Computed values

SnAu3Pd4 (No. 139), (100) face, t_film = 10.4 Å
functional: HSE12s
work function: 4.80 eV

ordered Mg0.5Cd0.25Zn0.25Se (No. 121), (100) face, t_film = 11.8 Å
functional: HSE06
average nearest-neighbor distance ⟨dNN⟩: 2.446 Å
slab thickness between the outermost nuclei: 12.54 Å
shortest nearest-neighbor distance: 2.293 Å